Task: estimate the optB86b-vdW result for Tl2PbInCl5 [C2].
Answer: E_form -1.10 eV per atom

Q: What does r²SCAN give for RbMg₂As₂H [#156]?
A: The E_form is -0.60 eV per atom.